DFT (PBEsol) predicts that C10MgSi10 (R3m, No. 160) has a shear modulus G of 170 GPa and a Young's modulus of 399 GPa.
DFT (r2SCAN) gives B1 LaTe a shear modulus G of 23 GPa and a Young's modulus of 62 GPa.
r2SCAN+rVV10 predicts that BiHg2TaO3F3 (Pc) has a shear modulus G of 22 GPa and a Young's modulus of 60 GPa.
DFT (r2SCAN) predicts that GeIn2PdS4 (P1, No. 1) has a shear modulus G of 28 GPa and a Young's modulus of 73 GPa.
r2SCAN+rVV10 gives GeO4Sn (Cmmm, No. 65) a shear modulus G of 118 GPa and a Young's modulus of 303 GPa.
DFT (r2SCAN) predicts that Bi3LaNb2O11PbTe (C2/m, No. 12) has a shear modulus G of 46 GPa and a Young's modulus of 118 GPa.
DFT (r2SCAN) gives GeMgPt (F-43m, No. 216) a shear modulus G of 30 GPa and a Young's modulus of 82 GPa.
DFT (r2SCAN) gives GdInO6W (Pna2_1, No. 33) a shear modulus G of 74 GPa and a Young's modulus of 192 GPa.
DFT (r2SCAN) gives WSb2O6 (P-1) a shear modulus G of 35 GPa and a Young's modulus of 87 GPa.
r2SCAN+rVV10 predicts that Cs2GaSb2 (Pnma, No. 62) has a shear modulus G of 9 GPa and a Young's modulus of 24 GPa.
DFT (r2SCAN) gives CuAu-ordered AlCuS2 a shear modulus G of 38 GPa and a Young's modulus of 99 GPa.
DFT (r2SCAN) predicts that B4DyFe (P2/m, No. 10) has a shear modulus G of 194 GPa and a Young's modulus of 442 GPa.